With HSE06 on r²SCAN geometries, we obtain for interstitial Ir in Si-rich a-SiN:H (13 at.% H) (charge 0 e, most stable site in each amorphous cell, cell-averaged) (remark: not checked against measurements; the glass is a bond-switching model; an electronic state is unsure) an incorporation energy relative to an isolated Ir atom of -6.35 eV.

Calculations on lanthanum at the silicon position in orthorhombic IrSi (iridium monosilicide) in Pnma, orthorhombic (chemical-potential range limited by precipitation of the pure elements or by vacancies forming spontaneously, without other compounds as competing phases) with DFT-r2SCAN (remark: not checked against measurements; may not be converged with the cell's size) yield a solution energy of La under Ir-rich conditions, relative to bulk La of 1.64 eV and a solution energy of La under Si-rich conditions, relative to bulk La of 3.10 eV.

Calculations on K on Si's site in NiSi2 in Fm-3m (rich limits set by the pure elements or spontaneous vacancies, ignoring other compounds) with DFT-r2SCAN (remark: not checked against measurements) yield a solution energy of K under Ni-rich conditions, relative to bulk K of 4.26 eV and a solution energy of K under Si-rich conditions, relative to bulk K of 4.43 eV.

With DFT-r2SCAN, we obtain for Hf on Mo's site in MoSi2 in I4/mmm (rich limits set by the pure elements or spontaneous vacancies, ignoring other compounds) (remark: not checked against measurements; may not be converged with the cell's size) a solution energy of Hf under Mo-rich conditions, relative to bulk Hf of 1.26 eV and a solution energy of Hf under Si-rich conditions, relative to bulk Hf of -0.15 eV.

With PBEsol on r²SCAN geometries, we obtain for germanium at the tantalum position in hexagonal TaN (tantalum nitride) in P-62m, hexagonal (lowest-energy inequivalent site, rich limits bounded by the elemental phases or spontaneous vacancy formation, competing compounds not considered) (remark: not checked against measurements; may not be converged with the cell's size) a solution energy of Ge under Ta-rich conditions, relative to bulk Ge of 3.36 eV and a solution energy of Ge under N-rich conditions, relative to bulk Ge of 0.67 eV.

Calculations on a beryllium interstitial in orthorhombic TiSi2 (titanium disilicide) in Cmcm, orthorhombic with optB86b-vdW on r²SCAN geometries (remark: not checked against measurements) yield a Be defect formation energy (reference: elemental bulk Be) of 1.64 eV.

With DFT-r2SCAN, we obtain for cadmium at the aluminum position in cubic Al3Sc (scandium trialuminide) in Pm-3m, cubic (remark: not checked against measurements) a defect formation energy of dissolved Cd, chemical potentials fixed by bulk Cd and bulk Al of 0.43 eV.

Calculations on antimony at the scandium position in cubic ScAl in Pm-3m, cubic with DFT-r2SCAN (remark: not checked against measurements; may not be converged with the cell's size) yield a defect formation energy of dissolved Sb, chemical potentials fixed by bulk Sb and bulk Sc of 2.03 eV.

With PBEsol on r²SCAN geometries, we obtain for silicon at the zirconium position in hexagonal ZrB2 (zirconium diboride) in P6/mmm, hexagonal (remark: not checked against measurements; may not be converged with the cell's size) a defect formation energy of dissolved Si, chemical potentials fixed by bulk Si and bulk Zr of 5.94 eV.

With DD-PBE0 on r²SCAN geometries, we obtain for an added Ru atom in a-GeO2 (defect charge +3, E_F at mid-gap, mean over cells (lowest-energy site in each)) (remark: not checked against measurements; a learned potential made the glass) an incorporation energy relative to an isolated Ru atom of -2.70 eV.

With PBEsol on r²SCAN geometries, we obtain for an extra Sn atom in amorphous W36Si14N50 (relaxed from the largest voids, mean over sites) (remark: not checked against measurements; a learned potential made the glass; an estimate, as the glass settled further at some sites) a solution energy with respect to elemental bulk Sn of 0.80 eV.

Calculations on the bound Br–vacancy pair, with the vacancy on the Ni site, in cubic Ni3Al (trinickel aluminide) in Pm-3m, cubic (8 Ni and 4 Al around the Br atom, energy to form the vacancy counted, Br2 gas as the Br source, removed Ni placed in a pure Ni reservoir) with r²SCAN+rVV10 on rescaled r²SCAN geometries (remark: not checked against measurements; run without spin, though r2SCAN would give the crystal moments) yield an energy of solution ΔE_sol (ZPE not included) of 2.68 eV and a ΔE_sol (with r2SCAN ZPE correction) of 2.70 eV.

Calculations on one extra Ag atom in 7% F fluorosilicate glass (SiOF) (charge 0 e, most stable site in each amorphous cell, cell-averaged) with PBEsol on r²SCAN geometries (remark: not checked against measurements; the glass is a bond-switching model) yield a solution energy with respect to elemental bulk Ag of 2.96 eV and an incorporation energy relative to an isolated Ag atom of -0.13 eV.

Calculations on iridium at the boron position in hexagonal NbB2 (niobium diboride) in P6/mmm, hexagonal with optB86b-vdW on r²SCAN geometries (remark: not checked against measurements) yield a defect formation energy of dissolved Ir, chemical potentials fixed by bulk Ir and bulk B of 2.29 eV.

Calculations on the bound S–vacancy pair, with the vacancy on the Al site, in cubic RhAl (rhodium aluminide) in Pm-3m, cubic (S with 8 Rh and 5 Al neighbors, including Al vacancy formation, chemical potentials from gaseous S2 for S and the pure element for Al) with RPBE on rescaled r²SCAN geometries (remark: not checked against measurements) yield an energy of solution ΔE_sol (ZPE not included) of 3.36 eV and a ΔE_sol (with r2SCAN ZPE correction) of 3.38 eV.

With PBEsol on r²SCAN geometries, we obtain for manganese at the aluminum position in hexagonal Ti2AlN in P6_3/mmc, hexagonal (remark: not checked against measurements) a defect formation energy of dissolved Mn, chemical potentials fixed by bulk Mn and bulk Al of 1.47 eV.

Calculations on one Ne atom in amorphous HfAl2O5 (at one cell's lowest site, centred 2.25 Å from the nearest atom of the undisturbed glass, closest contact Ne to O 2.41 Å) with r²SCAN on r²SCAN+rVV10 geometries (remark: not checked against measurements; a learned potential made the glass) yield a ΔE_sol (free gas → dissolved state, negative if exothermic) of 0.66 eV.

Calculations on rhodium at the niobium position in tetragonal NbAl3 (niobium trialuminide) in I4/mmm, tetragonal (chemical-potential range limited by precipitation of the pure elements or by vacancies forming spontaneously, without other compounds as competing phases) with RPBE on r²SCAN geometries (remark: not checked against measurements) yield a solution energy of Rh under Nb-rich conditions, relative to bulk Rh of 0.08 eV and a solution energy of Rh under Al-rich conditions, relative to bulk Rh of -1.60 eV.

With optB86b-vdW on r²SCAN geometries, we obtain for interstitial Co in TiSi in Pnma (remark: not checked against measurements) a Co defect formation energy (reference: elemental bulk Co) of 1.44 eV.

With PBEsol on r²SCAN geometries, we obtain for an added Li atom in a-W2C (relaxed from the largest voids, site-averaged) (remark: not checked against measurements; a learned potential made the glass; the glass settled further at some sites) a solution energy with respect to elemental bulk Li of -0.11 eV.

Calculations on potassium at the silicon position in cubic Mo3Si (trimolybdenum silicide) in Pm-3n, cubic with optB86b-vdW on r²SCAN geometries (remark: not checked against measurements) yield a defect formation energy of dissolved K, chemical potentials fixed by bulk K and bulk Si of 8.48 eV.

With RPBE on r²SCAN geometries, we obtain for a platinum interstitial in cubic NbC (niobium carbide) in Fm-3m, cubic (remark: not checked against measurements; the ideal crystal is unstable in this method; it pushes an atom of C off its site) a Pt defect formation energy (reference: elemental bulk Pt) of 7.02 eV.

With optB86b-vdW on r²SCAN geometries, we obtain for titanium at the platinum position in cubic PtAl2 (platinum dialuminide) in Fm-3m, cubic (chemical-potential range limited by precipitation of the pure elements or by vacancies forming spontaneously, without other compounds as competing phases) (remark: not checked against measurements) a solution energy of Ti under Pt-rich conditions, relative to bulk Ti of 4.27 eV and a solution energy of Ti under Al-rich conditions, relative to bulk Ti of 1.62 eV.

With DFT-r2SCAN, we obtain for Ir on Ta's site in Ta2N in P-31m (remark: not checked against measurements) a defect formation energy of dissolved Ir, chemical potentials fixed by bulk Ir and bulk Ta of 2.67 eV.

With RPBE on r²SCAN geometries, we obtain for rhenium at the tantalum position in cubic TaC (tantalum carbide) in Fm-3m, cubic (chemical-potential range limited by precipitation of the pure elements or by vacancies forming spontaneously, without other compounds as competing phases) (remark: not checked against measurements) a solution energy of Re under Ta-rich conditions, relative to bulk Re of 1.94 eV and a solution energy of Re under C-rich conditions, relative to bulk Re of 1.52 eV.

Calculations on platinum at the iridium position in tetragonal IrO2 (iridium oxide) in P4_2/mnm, tetragonal with optB86b-vdW on r²SCAN geometries (remark: not checked against measurements) yield a defect formation energy of dissolved Pt, chemical potentials fixed by bulk Pt and bulk Ir of 1.11 eV.

Calculations on a boron interstitial in trigonal Ni2Al3 in P-3m1, trigonal (most stable site, B taken from α-rhombohedral B) with RPBE on rescaled r²SCAN geometries (remark: not checked against measurements; the lowest interstitial has a host atom off its site, which may take a high barrier to reach; in the undisturbed crystal it would dissolve less, bind to vacancies more strongly and perhaps move faster) yield an energy of solution ΔE_sol (ZPE not included) of 1.74 eV.

With PBEsol on r²SCAN geometries, we obtain for an added Rh atom in a-ZrO2 (defect charge +3, E_F at mid-gap, mean over cells (lowest-energy site in each)) (remark: not checked against measurements; a learned potential made the glass) a solution energy with respect to elemental bulk Rh of 1.91 eV and an incorporation energy relative to an isolated Rh atom of -4.77 eV.

With RPBE on r²SCAN geometries, we obtain for tungsten at the aluminum position in tetragonal Ru2Al3 in I4/mmm, tetragonal (lowest-energy inequivalent site, rich limits bounded by the elemental phases or spontaneous vacancy formation, competing compounds not considered) (remark: not checked against measurements) a solution energy of W under Ru-rich conditions, relative to bulk W of -0.20 eV and a solution energy of W under Al-rich conditions, relative to bulk W of 0.92 eV.

Calculations on iron at the osmium position in cubic OsAl in Pm-3m, cubic (chemical-potential range limited by precipitation of the pure elements or by vacancies forming spontaneously, without other compounds as competing phases) with DFT-r2SCAN (remark: not checked against measurements) yield a solution energy of Fe under Os-rich conditions, relative to bulk Fe of 0.34 eV and a solution energy of Fe under Al-rich conditions, relative to bulk Fe of -0.55 eV.

With optB86b-vdW on r²SCAN geometries, we obtain for cadmium on a lattice site in cubic Rh (rhodium) in Fm-3m, cubic (remark: not checked against measurements) a Cd defect formation energy (reference: elemental bulk Cd) of 0.44 eV.

Calculations on a fluorine interstitial in trigonal W2C (ditungsten carbide) in P-31m, trigonal (lowest-energy site, F coordinated by 8 C and 6 W, relative to gas-phase F2) with RPBE on rescaled r²SCAN geometries (remark: not checked against measurements) yield an energy of solution ΔE_sol (ZPE not included) of 0.68 eV and a ΔE_sol (with r2SCAN ZPE correction) of 0.69 eV.